[r²SCAN] scandium cobalt rhodium boride ScCoRh2B (P4/mmm, No. 123): 3d orbital population per Sc atom (occupied states) = 1.7, centroid of the occupied Sc 3d PDOS (EF = 0) = -2.70 eV, 3d orbital population per Co atom (occupied states) = 7.8, centroid of the occupied Co 3d PDOS (EF = 0) = -2.17 eV, 4d orbital population per Rh atom (occupied states) = 8.3, centroid of the occupied Rh 4d PDOS (EF = 0) = -3.17 eV
[r²SCAN] MgZrZnIn (Pmmm): unscreened plasma energy of the conduction electrons = 4.40 eV, smallest principal Drude plasma energy ħω_p = 4.31 eV, lowest bulk plasmon energy = 13.47 eV, solar energy absorption of an opaque layer = 48 %, VLT (10 nm film) = 26 %, hyperbolic bandwidth = 0.00 eV